First-principles data

| formula | space group | system | functional | remark | smallest-magnitude principal value of the ¹⁷⁷Hf hyperfine tensor [MHz] | intermediate-magnitude principal value of the ¹⁷⁷Hf hyperfine tensor [MHz] | largest-magnitude principal value of the ¹⁷⁷Hf hyperfine tensor [MHz] |
|---|---|---|---|---|---|---|---|
| monoclinic HfO2 | P21/c | Sc on Hf's site next to interstitial H, charge -1, spin 1/2, about C1 symmetry, nucleus: Hf with 7 O at 2.08 to 2.24 Å, 3.34 Å from the atom with the most spin | HSE06 | hardly checked against measurements for such a metal; this charge is never the stable one; the orbital term is left out, and may be large; the isotropic part lacks core polarization | -4.54 | -17.9 | -18.4 |